{"formula": "corundum (Al2O3)", "case": "(La_Al–Y_Al) defect complex, charge +2, spin 1, about C1 symmetry, nucleus: Al with 5 O at 1.78 to 2.01 Å, 2.28 Å from the atom with the most spin", "xc": "r2SCAN on HSE06 geometries", "remark": "the isotropic part lacks core polarization", "isotropic component of the aluminum-27 hyperfine interaction [MHz]": -7.16, "²⁷Al dipolar hyperfine coupling b (A_∥ = a_iso + 2b) [MHz]": -0.21}
{"formula": "wurtzite AlN", "sg": "P63mc", "case": "Ga on Al's site next to Zn on Al's site, charge 0, spin 1/2, about Cs symmetry, nucleus: Al with 4 N at 1.87 to 1.90 Å, 1.9 Å from the atom with the most spin, mean of 2 alike", "xc": "PBEsol on HSE06 geometries", "remark": "the isotropic part lacks core polarization", "isotropic component of the aluminum-27 hyperfine interaction [MHz]": -15.4, "²⁷Al dipolar hyperfine coupling b (A_∥ = a_iso + 2b) [MHz]": 0.66}